Computed values

HSE gives Heusler AlFe₂Mn (remark: not the ground state; doubtful) a DOS near EF (about ±0.4 eV) of 0.222 states/eV per atom, a spin polarization around the Fermi energy of 89.28 % and a maximum site-projected spin moment of 3.370 μB.

HSE gives a (0001) film of Ag4Cu (about 11 Å thick ({111} on the underlying cubic axes), with Pd for the outermost Ag) a vacuum work function of 5.24 eV.

SG4 gives substitutional Si on the Al site (Si_Al) in AlCu₆Ti [Pmm2, no. 25] (1 out of 4) (remark: doubtful: it includes the strain energy of another functional's geometry) a substitution energy E_sub of 0.48 eV.

GGA-PBEsol predicts that the (100) face of CoGe₃La [I4mm, no. 107] (slab thickness = 8.6 Å) has a DOS near EF (about ±0.2 eV) of 0.580 states/eV per atom.

PBEsol+D3 predicts that the (010) face of As₃GaIn₃P [Cm, no. 8] (slab thickness = 8.4 Å) has a conduction band minimum below the vacuum level of 3.86 eV.

r²SCAN predicts that a neutral C interstitial (Cᵢ) in Mo₈NbW₂ [C2/m, no. 12] (33-atom host supercell, chemical potentials taken from the elemental phases) has an energy of formation of 1.18 eV.

rSCAN gives LiCu3Cl4 [I-42m] (remark: doubtful: it includes the strain energy of another functional's geometry) a ΔEf of -0.92 eV/atom.

GGA-PBEsol predicts that substitutional Zn on the Co site (Zn_Co) in Co₄IrZr [F4̄3m, no. 216] (1 out of 16) has a substitution energy E_sub of -0.09 eV.

r²SCAN predicts that HgS₂Sn [P3̄m1, no. 164] has an electron effective mass of 0.33 m₀.

HSE gives the (010) surface of orthorhombic-I ZrO2 [Pbca] (15.1 Å film) a conduction band minimum below the vacuum level of 3.02 eV. In experiments on ZrO2 (phase not stated), the electron affinity is 2.5 eV.

GGA-PBEsol gives Cu substituting for Pd in Cr3PdN [R-3m] (1 in 7) a DOS near EF (about ±0.4 eV) of 1.263 states/eV per atom, a spin polarization around the Fermi energy of -0.07 % and a net spin magnetic moment per cell of 0.117 μB.

AM05 gives the (112̄0) face of CrCuS₂ [R3m, no. 160] (slab thickness = 5.2 Å) a maximum site-projected spin moment of 3.211 μB.